Computed values

bare Cu(111) versus β-Si3N4(0001) with 6.0 OH and 6.0 NH per nm², initial uptake of trichloro(cyclopentadienyl)hafnium with no inhibitor, precursor at 10 Pa by transition-state theory on rev-vdW-DF2//r²SCAN+rVV10 (no better than guessing on published processes) (remark: this method missed its lab check on sticking probabilities; first steps on ideal surfaces, not a film's selectivity; the limits are for a further step that takes 1 s or no time; the slab has a lower form; this approach missed its lab check on selectivity) -> lower limit of log10 of the uptake rate on Cu(111) over that on hydroxylated Si3N4 (150 °C) -3.3, lower limit of log10 of the uptake rate on Cu(111) over that on hydroxylated Si3N4 (250 °C) -4.9, lower limit of log10 of the uptake rate on Cu(111) over that on hydroxylated Si3N4 (350 °C) -6.0, upper limit of log10 of the uptake rate on Cu(111) over that on hydroxylated Si3N4 (150 °C) 6.2, upper limit of log10 of the uptake rate on Cu(111) over that on hydroxylated Si3N4 (250 °C) 5.6, upper limit of log10 of the uptake rate on Cu(111) over that on hydroxylated Si3N4 (350 °C) 4.9